Computed values

HSE06 with spin-orbit coupling run on monoclinic MgBi₂Te₄ [C2/m] finished: calculated VBM–CBM gap = 0.42 eV
r²SCAN run on scheelite cerium(IV) germanate finished: calculated VBM–CBM gap = 1.91 eV
HSE run on tetragonal AlZn₂AgTe₄ [I4̄2m] finished: calculated VBM–CBM gap = 2.08 eV
HSE run on trigonal Mo₂Be₂Mg₃N₆ [P3̄m1] finished: calculated VBM–CBM gap = 1.33 eV
HSE run on InAlN2 [P1] finished: calculated VBM–CBM gap = 2.32 eV [measured: Al0.5In0.5N (alloy, wurtzite, P63mc): optical gap 2.56 eV (film, sputtered on sapphire, degenerate n-type 10^20-10^21 cm-3, Burstein-Moss shifted)]
HSE run on orthorhombic potassium tin trichloride (KSnCl₃) [P2₁2₁2₁] finished: calculated VBM–CBM gap = 4.10 eV
HSE run on tetragonal SnSr₂GeO₆ [I4/m] finished: calculated VBM–CBM gap = 2.98 eV
HSE run on monoclinic trizirconium tetranitride (Zr₃N₄) [C2/m] finished: calculated VBM–CBM gap = 1.74 eV [measured: Zr3N4 (cubic (c-Zr3N4), I-43d): band gap 1.6 eV]
HSE run on monoclinic TiRaN₂ [P2₁/c] finished: calculated VBM–CBM gap = 2.58 eV
HSE run on triclinic YLa₃Si₄O₁₄ [P1] finished: calculated VBM–CBM gap = 6.79 eV
B3LYP run on trigonal ZnCdO₂ [P3m1] finished: calculated VBM–CBM gap = 1.79 eV
HSE run on trigonal Cu₂SrGeS₄ [P3₁21] finished: calculated VBM–CBM gap = 2.39 eV [measured: Cu2SrGeS4 (trigonal): band gap 2.8 eV]